| Compound | Case | Functional | Remark | Result |
|---|---|---|---|---|
| wurtzite-structure CdSe (P6₃mc) with an I concentration of 1.1×10²¹ cm⁻³, i.e. 6.25% of the Se replaced | periodically arranged neutral impurities, cell dimensions from r2SCAN+rVV10 for the undoped crystal, no spin-orbit interaction | LAK on r2SCAN geometries | not checked against measurements | M_rms·V_cell for dopant scattering of electrons (q = 0.45 Å⁻¹, states 0.98 eV from E_c) 20 eV Å³ |
| β-phase Ga2O3 (C2/m) at a doping level of 3.2×10²¹ cm⁻³ (Y substituting for 8.33% of the Ga atoms) | periodic supercell, dopant charge state q = 0, site next to 6 O, undoped r2SCAN cell parameters, SOC not included | HSE06 on r2SCAN geometries | not checked against measurements | M_rms·V_cell for dopant scattering of electrons (q = 0.87 Å⁻¹, states 1.74 eV from E_c) 26 eV Å³ |